| Formula | Symmetry | Theory | Result |
|---|---|---|---|
| TaWNiAl | F-43m | DFT-r2SCAN | E_f 0.0 eV per atom |
| RhIrMoTa | Pmmm | DFT-r2SCAN | compression modulus 292 GPa |